DFT results

[MACE-MPA-0 (machine-learned potential)] MoAgLiO₄ (space group I4̄): elastic stiffness constant C44 = 14.83 GPa, ν (Hill average) = 0.340, vL (polycrystal) = 3.475 km s⁻¹, transverse elastic wave velocity in the polycrystal = 1.710 km s⁻¹, Debye temperature from elastic constants = 222.7 K
[EAM (force field)] Ni3Cu2Al (space group C2/m) (remark: doubtful): wavenumber of the lowest-lying optical phonon at the Brillouin zone centre (negative if imaginary) = 87.62 1/cm
[DFT (LDA)] C₆Al₂Cl₁₀N₂S₄ (space group P1̄), at 1.5 gigapascals: average electron effective mass = 1.63 m_e
[MACE-MPA-0 (machine-learned potential)] IrAlO4 (space group Pmmn): arithmetic mean of the Voigt and Reuss shear moduli = 85.83 GPa, Hill Young's modulus EH = 224.4 GPa, highest Γ-point phonon frequency of the simulation cell = 657.2 1/cm, ΔE vs. I41md order = -7.181 meV atom⁻¹, ν (Hill average) = 0.307, vL (polycrystal) = 6.311 km s⁻¹
[DFT-HSE06] Hf₃VS₇Se (space group P3m1): net spin moment = 0.08 μB/atom
[DFT-PBEsol] HfSc2Cu (space group P4/mmm) (remark: without LO-TO splitting): highest phonon wavenumber at q = 0 (without LO–TO splitting) = 202 1/cm
[DFT-r2SCAN] SnGa₄Ca₅ (space group P4/mmm): average DOS within approximately ±0.2 eV of the Fermi level = 0.384 states/eV per atom
[DFT-r2SCAN] Cd2Hg2Se3Te (space group P3m1): formation energy per atom = -0.44 eV atom⁻¹
[PET-OMat-S (machine-learned potential)] ordered Sc₀.₆₂₅Ga₀.₃₇₅N (space group C222): bulk modulus B = 195 GPa
[DFT-PBEsol] Sc₈AsP₅S₂ (space group Immm): average DOS within approximately ±0.4 eV of the Fermi level = 0.244 states/eV per atom
[AM05] BaCrSe3 (space group Pm-3m) (remark: not the ground state): volume = 24.0 Å^3/atom
[PET-MAD-S 1.6 (machine-learned potential)] Al₄Ti₈CN₃ (space group P3̄m1), [11̄00] axis strained uniaxially by -3%: volume = 13.1 Å^3/atom